DFT results

Task: estimate the r²SCAN result for InGaN2 in Pmc21.
Answer: formation energy per atom -0.34 eV per atom